DFT results

SiH3SiH2 adsorbed on Rh(111) precovered with 2.5 Me-amd per nm² (1.57 nm² cell, Me-amd: N,N'-dimethylacetamidinate) was studied in optB88-vdW//rev-vdW-DF2 (remark: the same calculation in rev-vdW-DF2 missed its lab check on clean surfaces; an adsorbate has partly split), where its E_form using SiH4 gas and H2 gas as references equals -3.55 eV.
Within HSE, an N vacancy near the interface of SiO2 on Si3N4 (model 2) (a-Si3N4, 6.3 Å from interface 2, 3-Si-bonded site, E_F at a-Si3N4 VBM, chemical potential from the N2 molecule) (remark: one site in one model; its rebonding leaves an atom further out short of a bond; not checked against measurements) is found to have an E_f (q = +3) of -0.28 eV.
interstitial O near the interface of HfO2/SiO2 on Si(110) (3.5 Å into the amorphous HfO2 from interface 3, the second interface of SiO2 with HfO2, bonded to 1 Hf + 1 Si at charge 0, bonded to 2 Hf + 1 Si at charge -2, Fermi level at the VBM of Si, against O2 molecules) was studied in HSE (remark: one site in one model; the defect moves or rebonds away from this site; not checked against measurements), where its E_f (q = 0) equals 0.56 eV.
an O vacancy near the interface of SiO2 on relaxed Si0.25Ge0.75(001) (interface 1, 1.5 Å into a-SiO2, site CN = 2 (Si), ε_F at VBM of Si0.25Ge0.75, μ set by the O2 molecule) was studied in r²SCAN (remark: one site in one model; not converged with the cell's size; not checked against measurements), where its E_f (q = +2) equals 7.31 eV.
interstitial O near the interface of amorphous Al2O3 on amorphous SiO2 (3.4 Å into the amorphous Al2O3 from interface 1, bonded to 1 O + 1 Si at charge +1, bonded to 2 Si at charge -2, Fermi level at the VBM of amorphous Al2O3, against O2 molecules) was studied in HSE (remark: one site in one model; its depth differs with its charge; not checked against measurements), where its E_f (q = +1) equals 0.23 eV and its E_f (q = -1) equals 3.94 eV.
Within r²SCAN, a near-interface oxygen interstitial in Al2O3/4H-SiC(0001) (0.4 Å into the amorphous Al2O3 from interface 2, the C face, (000-1), of 4H-SiC against Al2O3, bonded to 3 Si at charge +2, bonded to 2 Al + 1 C at charge -2, Fermi level at the VBM of 4H-SiC, against O2 molecules) (remark: one site in one model; includes a wider rearrangement of the stack; the defect moves or rebonds away from this site; its depth differs with its charge; not checked against measurements) is found to have an E_f (q = +2) of -4.03 eV and an E_f (q = +1) of -2.43 eV.
interstitial O near the interface of amorphous SiO2 on amorphous InGaZnO4 (6.2 Å into the amorphous SiO2 from interface 2, bonded to 1 O + 1 Si at charge 0, Fermi level at the VBM of amorphous InGaZnO4, against O2 molecules) was studied in HISS (remark: one site in one model; not checked against measurements), where its E_f (q = 0) equals 1.61 eV.
SiH3SiH2 adsorbed on Ni/Si-terminated NiSi(111) precovered with 1.9 (EtCp) per nm² (1.54 nm² cell) was studied in rev-vdW-DF2 (remark: this method missed its lab check on clean surfaces), where its E_form using SiH4 gas and H2 gas as references equals -1.03 eV.
Within rev-vdW-DF2, C(ads) as an atomic adsorbate on Al-terminated Ni2Al3(10-11) (remark: this method missed its lab check) is found to have an E_form using CH4 gas and H2 gas as references of 1.08 eV.
Within RPBE//rev-vdW-DF2, Ni(iPr-amd) adsorbed on Al-terminated NiAl(100) (iPr-amd: N,N'-diisopropylacetamidinate) (remark: the same calculation in rev-vdW-DF2 missed its lab check) is found to have a ΔE_f [Ni(s), CH4(g), NH3(g), H2(g) reference] of 7.57 eV.
Cu(P(CH3)3) adsorbed on Al/Cu-terminated η2-CuAl(001) (axes b < c < a) was studied in optB88-vdW//rev-vdW-DF2 (remark: the same calculation in rev-vdW-DF2 missed its lab check), where its ΔE_f [Cu(s), CH4(g), PH3(g), H2(g) reference] equals 0.13 eV.
Within HSE, an O vacancy near the interface of a-Al2O3 on In2O3(001) in the bixbyite (Ia-3) structure (5.1 Å into the amorphous Al2O3 from interface 2, at a site bonded to 3 Al, Fermi level at the VBM of bixbyite In2O3, against O2 molecules) (remark: one site in one model; a nearby site is lower; a lower state of another sort isn't counted; the defect moves or rebonds away from this site; a lower structure may be missing; not checked against measurements) is found to have an E_f (q = +2) of -1.46 eV.